First-principles data

We ran r²SCAN on hydrogen interstitial defect in amorphous In-Ga-Zn oxide of metal composition In:Ga:Zn = 2:2:1 (168-atom sample no. 6, Fermi level at the conduction band minimum, against ½H2) (remark: a learned potential made the glass; not checked against measurements) and found that its formation energy at the most stable site in charge state +1 is -1.31 eV and its energy of formation at the most favourable site (charge -1, only the hydride included at -1) is 0.61 eV.